DFT results

| formula | symmetry | system | functional | result | experiment |
|---|---|---|---|---|---|
| rhombohedral magnesium tin nitride | R3m, No. 160 | - | PBEsol | unit cell dimension a 3.405 Å; c lattice constant 16.81 Å | - |
| orthorhombic RbYCdN2 | Pmm2, No. 25 | - | PBEsol | unit cell dimension a 4.163 Å; b lattice parameter 4.165 Å; c lattice constant 6.605 Å | - |
| rhombohedral InAlO3 | R32, No. 155 | cadmium substituting for indium (Cd_In), 1 out of 8 | PBEsol | unit cell dimension a 5.202 Å; c lattice constant 13.60 Å; avg. dopant–NN distance (6 neighbors) 2.268 Å; relative variation of the volume per atom 0.362 % | - |
| hexagonal ordered Hf0.5Zr0.5As | P-6m2, No. 187 | phosphorus substituting for arsenic (P_As) (next to 6 Zr), 1 out of 16 | PBE | unit cell dimension a 3.812 Å; c lattice constant 12.84 Å; avg. dopant–NN distance (6 neighbors) 2.735 Å; relative variation of the volume per atom -0.519 % | - |
| cubic BaMoO3 | - | nitrogen substituting for oxygen (N_O), dopant: N, 4.17% | r2SCAN | unit cell dimension a 4.041 Å; avg. dopant–NN distance (2 neighbors) 1.903 Å; relative variation of the volume per atom -0.044 % | - |
| ZrW2 | Fd-3m | Sc substituting for Zr, 25% Sc | r2SCAN | unit cell dimension a 7.628 Å; avg. dopant–NN distance (16 neighbors) 3.197 Å; relative variation of the volume per atom -0.295 % | - |
| WPCl | - | sheet | PBEsol | unit cell dimension a 3.113 Å; z_max − z_min of the atomic positions 3.351 Å | - |
| rhombohedral BiSbSTe2 | R3m, No. 160 | - | PBE+D3(BJ) | unit cell dimension a 4.197 Å; c lattice constant 28.82 Å; density ρ 7.003 g/cm^3; ⟨d_NN⟩ 2.927 Å; average layer-to-layer distance 9.606 Å | - |
| 1T-titanium disulfide | - | biaxially strained by +1.5% in the (0001) plane | PBE+D3(BJ) | unit cell dimension a 3.407 Å; c lattice constant 5.479 Å | unstrained TiS2 (hexagonal, P-3m1): a = 3.408, c = 5.7 Å |
| tetragonal MgGePb2N4 | I-4, No. 82 | lithium substituting for germanium (Li_Ge), 1 out of 4 | PBEsol | unit cell dimension a 5.011 Å; c lattice constant 9.597 Å; avg. dopant–NN distance (4 neighbors) 2.076 Å; relative variation of the volume per atom -0.943 % | - |
| calcium chloride | - | (001) film, ~10 Å thick | PBEsol | unit cell dimension a 6.176 Å; b lattice parameter 6.412 Å; ⟨d_NN⟩ 2.639 Å; z_max − z_min of the atomic positions 8.388 Å | - |
| orthorhombic manganese silicon nitride | Pna2_1, No. 33 | indium substituting for silicon (In_Si), 1 out of 8 | r2SCAN | unit cell dimension a 5.336 Å; b lattice parameter 6.487 Å; c lattice constant 5.090 Å; avg. dopant–NN distance (4 neighbors) 2.095 Å; relative variation of the volume per atom 2.908 % | - |
| hexagonal TaWS4 | P-6m2, No. 187 | antimony substituting for tungsten (Sb_W), 1 out of 4 | PBE+D3(BJ) | unit cell dimension a 3.308 Å; c lattice constant 11.92 Å; avg. dopant–NN distance (6 neighbors) 2.572 Å; relative variation of the volume per atom 4.086 % | - |
| 2H-silicon carbide | P6_3mc, No. 186 | antimony substituting for silicon (Sb_Si), -0.75% equibiaxial strain parallel to (0001), Sb doping level 12.5% | PBEsol | unit cell dimension a 3.052 Å; c lattice constant 5.233 Å; avg. dopant–NN distance (4 neighbors) 2.060 Å; relative variation of the volume per atom 3.198 % | - |
| tetragonal WGeSi | I4mm, No. 107 | - | r2SCAN | unit cell dimension a 3.268 Å; c lattice constant 7.992 Å | - |
| tetragonal ordered Sc0.5Ga0.5N | P4/mmm, No. 123 | - | PBE | unit cell dimension a 3.120 Å; c lattice constant 4.448 Å; density ρ 5.470 g/cm^3; ⟨d_NN⟩ 2.206 Å; average distance between Ga and its 6 nearest neighbours 2.212 Å | - |